{"formula": "gas-phase CH3OH activation by MoBr4 through oxidative addition to yield MoH(CH3O)Br4", "xc": "ωB97X-D3(BJ)", "net charge on the Mo atom in reactant 1 by Hirshfeld partitioning [e]": 0.49, "second reactant's reacting O–H bond length [Å]": 0.96, "Mayer bond order (MBO) of the reactive O–H bond in the second reactant": 0.98, "Hirshfeld atomic charge q(O) in the second reactant [e]": -0.26}